Calculated properties

Calculations on a N substitutional on O paired with a P substitutional on Si (N_O–P_Si) in α-quartz SiO2 (charge-state-specific ground-state geometry) with DD-r2SCAN (remark: the supercell may bias an open shell's anisotropy; not checked against measurements) yield a slope of the formation energy with tensile biaxial strain in the (001) plane (charge +1, Fermi level at the valence band top) of 42 meV/%, a slope of the formation energy with tensile strain under uniaxial stress along [100] (charge +1, Fermi level at the valence band top, minimum over orientations) of 4 meV/% and a slope of the formation energy with tensile strain under uniaxial stress along [100] (charge +1, Fermi level at the valence band top, maximum over orientations) of 36 meV/%. With DFT-r2SCAN, we obtain for a N substitutional on O paired with the Mg vacancy (N_O–V_Mg) in rock-salt MgO (charge-state-specific ground-state geometry) (remark: the supercell may bias an open shell's anisotropy; not checked against measurements) a slope of the formation energy with tensile biaxial strain in the (001) plane (charge -2, Fermi level at the valence band top, minimum over orientations) of -125 meV/%, a slope of the formation energy with tensile biaxial strain in the (001) plane (charge -2, Fermi level at the valence band top, maximum over orientations) of -87 meV/%, a slope of the formation energy with tensile strain under uniaxial stress along [110] (charge -2, Fermi level at the valence band top, minimum over orientations) of -59 meV/% and a slope of the formation energy with tensile strain under uniaxial stress along [110] (charge -2, Fermi level at the valence band top, maximum over orientations) of -42 meV/%.